Computed values

* Ag₂Al₂Cu (#71): DFT (PBE) density of states within about 0.2 eV of the Fermi level 0.294 states/eV per atom
* TiW₂(010) slab (#65), 20.2 Å film: DFT (PBEsol) density of states within about 0.2 eV of the Fermi level 1.026 states/eV per atom
* Ge₂MoSi₂Ta, (100) surface slab, about 8 Å thick (on the ordered crystal's own axes): DFT (PBE) density of states within about 0.2 eV of the Fermi level 0.592 states/eV per atom
* titanium (#225): DFT (PBE) density of states within about 0.2 eV of the Fermi level 1.643 states/eV per atom, mean Fermi velocity 3.548 10⁵ m/s
* nickel monoaluminide(101̄0) slab (#166), 3.9 Å film: DFT (PBE) density of states within about 0.2 eV of the Fermi level 0.696 states/eV per atom
* copper, (001) surface slab, about 11 Å thick, with Al for the outermost Cu: WC density of states within about 0.2 eV of the Fermi level 0.448 states/eV per atom
* CuAl2-type chromium diantimonide(101) slab, 4.3 Å film: DFT-LDA (remark: doubtful) density of states within about 0.2 eV of the Fermi level 0.699 states/eV per atom, spin polarisation near the Fermi level 33.93 %
* N₂VW(100) slab (#44), 9.8 Å film: r2SCAN+SOC density of states within about 0.2 eV of the Fermi level 0.416 states/eV per atom
* molybdenum monocarbide(101̄0) slab (#194), 5.0 Å film: DFT (PBE) density of states within about 0.2 eV of the Fermi level 0.735 states/eV per atom
* HfN₂Ti(110) slab (#123), 8.8 Å film: RPBE density of states within about 0.2 eV of the Fermi level 0.508 states/eV per atom
* α-ThSi2-type lanthanum disilicide: r2SCAN+SOC density of states within about 0.2 eV of the Fermi level 0.476 states/eV per atom
* niobium(III) nitride, (101̄0) surface slab, about 10 Å thick, with Ta for the outermost Nb: DFT (PBEsol) density of states within about 0.2 eV of the Fermi level 0.467 states/eV per atom